DFT results

According to DFT-r2SCAN, an O atom (bonded to 2 In and 2 Zn; 2.86 Å from the defect) at interstitial H (charge -1; as H on metal; nearest metals In at 1.9 Å, In at 2.0 Å, Zn at 2.2 Å, Ga at 3.2 Å and Zn at 3.3 Å) in reduced-density amorphous InGaZnO4 (ρ = 5.53 g cm⁻³) (remark: such values missed their lab check; a learned potential made the glass; usually not the lowest form at this charge) has a C_Q(¹⁷O) of 2.11 MHz and an asymmetry parameter η of the electric field gradient tensor of 0.69.